Compound & Symmetry & Case & Theory & Remark & Result \\
\hline
BiSbTe3 & - & two-dimensional (2D) nanosheet, ε_biax = +0.8% in plane & GGA-PBEsol & - & strain energy 0.767 meV per atom; average in-plane stress (tensile positive) 0.583 N/m \\
tetragonal ordered Cd0.5Hg0.5Se & P-4m2 & (001) in-plane biaxial strain of -3% & PET-OMat-S (machine-learned potential) & - & strain energy 6.852 meV per atom; mean in-plane stress (negative in compression) -1.245 GPa \\
rhombohedral Ba2BiTaO6 & R-3 & +2% uniaxial deformation along [1-100] & MACE-MPA-0 (machine-learned potential) & doubtful: the cells may differ in a second way, such as a distortion that only some of them made, so their differences needn't come from the stated change & strain energy 1.909 meV per atom; longitudinal stress in uniaxial tension (+) or compression (−) 2.383 GPa \\
monoclinic AlBP2 & Pm & +0.5% uniaxial deformation along [001] & CHGNet 0.3.0 (machine-learned potential) & - & strain energy 0.200 meV per atom; longitudinal stress in uniaxial tension (+) or compression (−) 0.361 GPa \\
B1 ZnO & - & +2% uniaxial deformation along [110] & rigid-ion Morse (force field) & - & strain energy 3.130 meV per atom; longitudinal stress in uniaxial tension (+) or compression (−) 5.449 GPa \\
cubic ordered Si0.375Ge0.625 & P-43m & (001) in-plane biaxial strain of -0.5% & GGA-PBE & - & strain energy 0.460 meV per atom; mean in-plane stress (negative in compression) -0.665 GPa \\
Mo6SnS8 & R-3 & +1.6% uniaxial strain along [0001] & GGA-PBEsol & - & strain energy 2.411 meV per atom; longitudinal stress in uniaxial tension (+) or compression (−) 2.726 GPa \\
tetragonal Be3ZnO4 & I-42m & (001) in-plane biaxial strain of +1.5% & GGA-PBEsol & - & strain energy 2.768 meV per atom; mean in-plane stress (negative in compression) 3.830 GPa \\
Ga4Se3S & P3m1 & -3.6% biaxial strain in the (0001) plane, other dimensions held & SevenNet-l3i5+D3(BJ) (machine-learned potential) & - & strain energy 26.80 meV per atom; mean in-plane stress (negative in compression) -5.439 GPa \\
rhombohedral ordered GaAs0.8Sb0.2 & R3m & +2.4% uniaxial deformation along [0001] & GGA-PBEsol & - & strain energy 4.909 meV per atom; longitudinal stress in uniaxial tension (+) or compression (−) 2.828 GPa \\
CoNi2Cu4 & Imm2 & +0.75% uniaxial strain along [010] & MACE-MPA-0 (machine-learned potential) & - & strain energy 0.205 meV per atom; longitudinal stress in uniaxial tension (+) or compression (−) 0.772 GPa \\
tetragonal Ba2SrPbO & P4/mmm & (001) in-plane biaxial strain of +1.2% & GGA-PBE & doubtful & strain energy 1.713 meV per atom \\
Mg2GeSiO6 & Cc & +2.4% biaxial strain in the (010) plane, other dimensions held & SevenNet-0 (machine-learned potential) & - & strain energy 9.362 meV per atom; mean in-plane stress (negative in compression) 5.423 GPa \\
Ge3Si3N8 & P-6 & -2% biaxial strain in the (0001) plane & PBE+D3 & - & strain energy 13.04 meV per atom; mean in-plane stress (negative in compression) -9.159 GPa \\
trigonal ordered In0.5Ga0.5P & P3m1 & +3.6% shear deformation between [1-100] and [11-20] & PET-OMat-S (machine-learned potential) & - & strain energy 3.217 meV per atom; tangential stress 1.261 GPa \\
trigonal Mo7CrN8 & P3m1 & +3.6% biaxial strain in (0001), no Poisson relaxation & GGA-PBEsol & - & strain energy 53.24 meV per atom; mean in-plane stress (negative in compression) 22.62 GPa \\